Computed values

Calculations on Mg2CrNO6 (space group Cmcm) with r²SCAN yield a largest spin moment on one atom of 2.920 μB.